Mg7Pd [C2/m] | DFT (r2SCAN) | heat of formation -0.18 eV per atom